Computed values

## LaPdZn2Si (Imm2, no. 44)
vdW-DF-cx results
density of states within about 0.2 eV of the Fermi level: 0.520 states/eV per atom

## TiTa2Ge6 (C222, no. 21), [001] axis strained uniaxially by +1.6%
PBEsol results
density of states within about 0.2 eV of the Fermi level: 0.272 states/eV per atom
uniaxial stress, positive in tension: 5.615 GPa

## Na2WF6 (Immm, no. 71)
LDA+U results
density of states within about 0.2 eV of the Fermi level: 1.003 states/eV per atom

## CaIn2Pb (P4/mmm, no. 123)
HSE06 results
density of states within about 0.2 eV of the Fermi level: 0.388 states/eV per atom
mean Fermi velocity: 8.226 10⁵ m/s
shear modulus (Hill average): 18.68 GPa
Young's modulus (Hill average): 48.62 GPa
elastic constant C11: 59.85 GPa
elastic constant C12: 30.50 GPa